Computed values

AgF2 (P42/mnm) by PBE+D3(BJ) → formation energy from the elements -1.07 eV/atom [experimental value: AgF2 (Pbca): formation enthalpy = -360 kJ/mol (298 K)]
Ba6Y2Fe4O15 (C2) by PBE+U → formation energy from the elements -2.79 eV/atom
Eu4SnSb2 (I-42d) by PBE+U → formation energy from the elements -0.83 eV/atom
RhAl4 (I4/m) by GGA-PBE (remark: doubtful: it includes the strain energy of another functional's geometry) → formation energy from the elements -0.41 eV/atom
Pt2CuIn (P4/mmm) by vdW-DF-C09 → formation energy from the elements -0.31 eV/atom
CoNiRuSi6 (Imm2) by revPBE (remark: doubtful: it includes the strain energy of another functional's geometry) → formation energy from the elements -0.34 eV/atom
Sc4Se3Te3 (Cm) by PBE+D3(BJ) → formation energy from the elements -1.31 eV/atom
Hf4CSb4 (I4/mmm) by GGA-PBE (remark: doubtful: it includes the strain energy of another functional's geometry) → formation energy from the elements 0.17 eV/atom